- rock-salt InAs, +2% biaxial strain in the (001) plane: DFT (r2SCAN) minimum optical phonon frequency ω_min at the Γ point (imaginary modes negative) 81.59 cm-1